Computed values

Task: estimate the transition-state theory on optB88-vdW//r2SCAN+rVV10 result for the reaction Ru(tmm)(CO)3 → Ru(tmm)(CO)2* + CO (Ru(tmm)(CO)3 = tricarbonyl(trimethylenemethane)ruthenium) at a full inhibitor layer of butyltrihydroxysilane (bound by Si(nBu)(OH)3 → SiC4H11O3* + H*; 2.8 per nm²), less one molecule per cell, on methylated amorphous SiO2 (a model of SiOCH), with 2.8 Si-CH3 and 1.4 OH per nm² (1.45 nm² cell, gas at 10 Pa) (remark: not checked against measurements; from a constrained structure, not a true saddle; one patch of a glass that a learned potential made; the slab may have a lower form; with estimated vibrations).
Answer: log10 of the first-order rate constant for reaction of the adsorbed species, in s⁻¹, at 250 °C -5.9

Task: estimate the transition-state theory on optB88-vdW//r2SCAN+rVV10 result for the reaction Hf(NMe2)4 → Hf(NMe2)3* + NMe2* (Hf(NMe2)4 = tetrakis(dimethylamido)hafnium) at a full inhibitor layer of acetylacetone (enol) (bound by Hacac + OH* → C5H7O2* + H2O; 2.8 per nm²) on model native oxide of Cu: Cu₂O(100), bridging OH coverage 5.6 per nm² (surface cell area 1.43 nm², p = 10 Pa) (remark: not checked against measurements; a higher saddle may lie on the way; an unconfirmed saddle; with estimated vibrations).
Answer: log10 of the first-order rate constant for reaction of the adsorbed species, in s⁻¹, at 250 °C -20.7

Task: estimate the transition-state theory on HSE06-D3(BJ)//r2SCAN+rVV10 result for the reaction Ru(C6H6)(chd) → Ru(C6H6)* + chd (Ru(C6H6)(chd) = (benzene)(1,3-cyclohexadiene)ruthenium) at a full inhibitor layer of acetic acid (bound by AcOH + NH2* → C2H3O2* + NH3; 4.3 per nm²) on amorphous Si3N4 with 4.3 NH2 and 4.3 NH per nm² (1.16 nm² cell, gas at 10 Pa) (remark: not checked against measurements; from a constrained structure, not a true saddle; its edge-sharing tetrahedra may be unusually reactive; one patch of a glass that a learned potential made; the constraint may raise the top; the slab has a lower form; the true top may be higher; with estimated vibrations).
Answer: log10 of the first-order rate constant for reaction of the adsorbed species, in s⁻¹, at 250 °C -23.9

Task: estimate the transition-state theory on rev-vdW-DF2//r2SCAN+rVV10 result for the reaction SiH3(NSi2H6) → SiH2(NSi2H6)* + H* at a full inhibitor layer of (dimethylamino)trimethylsilane (bound by SiMe3(NMe2) → SiC5H14N* + ½ H2; 2.0 per nm²), less one molecule per cell, on bare W(110) (1.48 nm² cell, gas at 10 Pa) (remark: not checked against measurements; with estimated vibrations).
Answer: log10 of the first-order rate constant for reaction of the adsorbed species, in s⁻¹, at 250 °C 12.7

Task: estimate the transition-state theory on ωB97M-V//r2SCAN+rVV10 result for the reaction pyrrole → NC4H4* + H* (by N-H scission) on amorphous HfO₂ surface bearing 6.7 OH groups per nm² (surface cell area 1.19 nm², p = 10 Pa) (remark: r2SCAN+rVV10 missed its lab check on sticking probabilities; a higher saddle may lie on the way; an approximate top, which may be no true saddle; one patch of a glass that a learned potential made; with estimated vibrations).
Answer: log10 of the first-order rate constant for reaction of the adsorbed species, in s⁻¹, at 250 °C 5.7

Task: estimate the transition-state theory on HSE06-D3(BJ)//r2SCAN+rVV10 result for the reaction Si-H* + Si2Cl6 → Si-Si(SiCl3)Cl2* + HCl on dimerized Si(100)-(2×1) surface saturated with one H atom per dimer atom (surface cell area 1.18 nm², p = 10 Pa) (remark: r2SCAN+rVV10 missed its lab check on sticking probabilities; with estimated vibrations).
Answer: log10 of the first-order rate constant for reaction of the adsorbed species, in s⁻¹, at 250 °C -4.8

Q: What does transition-state theory on optB88-vdW//r2SCAN+rVV10 give for the reaction MoOCl4 → MoOCl3* + Cl* at a full inhibitor layer of acetic acid (bound by AcOH → C2H3O* + O* + ½ H2; 3.9 per nm²) on bare Mo(110) surface (surface cell area 1.54 nm², p = 10 Pa) (remark: not checked against measurements; from a constrained structure, not a true saddle; with estimated vibrations)?
A: The log10 of the first-order rate constant for reaction of the adsorbed species, in s⁻¹, at 400 °C is 12.9 and the log10 of the reaction probability at 400 °C is 0.0.

Q: What does transition-state theory on HSE06-D3(BJ)//r2SCAN+rVV10 give for the reaction O-H* + Mo(NMe2)4 → O-Mo(NMe2)3* + HNMe2 (Mo(NMe2)4 = tetrakis(dimethylamido)molybdenum) at a full inhibitor layer of aniline (bound by aniline + OH* → C6H6N* + H2O; 4.5 per nm²) on amorphous Al₂O₃ surface bearing 7.2 OH groups per nm² (surface cell area 1.11 nm², p = 10 Pa) (remark: not checked against measurements; from a constrained structure, not a true saddle; its electronic state is in doubt; one patch of a glass that a learned potential made; other bonds change too; the slab has a lower form; with estimated vibrations)?
A: The log10 of the first-order rate constant for reaction of the adsorbed species, in s⁻¹, at 250 °C is -99.3.

Q: What does transition-state theory on optB88-vdW//r2SCAN+rVV10 give for the reaction MoCl5 → MoCl4* + Cl* at a full inhibitor layer of butanal (bound by butanal → C4H7O* + ½ H2; 3.8 per nm²) on bare Ru(0001) surface (surface cell area 1.57 nm², p = 10 Pa) (remark: not checked against measurements; a higher saddle may lie on the way; from a constrained structure, not a true saddle; the adsorbed precursor is ionized, so this holds only at about one per cell; the inhibitors move aside, over an unknown barrier; the top may be a constrained point on the way into the layer; with estimated vibrations)?
A: The log10 of the first-order rate constant for reaction of the adsorbed species, in s⁻¹, at 400 °C is 10.9.

Task: estimate the transition-state theory on optB88-vdW//r2SCAN+rVV10 result for the reaction [C4H12NSi]* + Hf(NMe2)4 → NMe2* + [C4H12NSi]Hf(NMe2)3* (Hf(NMe2)4 = tetrakis(dimethylamido)hafnium) at a full inhibitor layer of bis(dimethylamino)dimethylsilane (bound by SiMe2(NMe2)2 → SiC4H12N* + C2H6N*; 1.1 per nm²), less one molecule per cell, on clean TiN(100) (surface cell area 1.78 nm², p = 10 Pa) (remark: not checked against measurements; from a constrained structure, not a true saddle; its electronic state is in doubt; with estimated vibrations).
Answer: log10 of the first-order rate constant for reaction of the adsorbed species, in s⁻¹, at 250 °C -35.2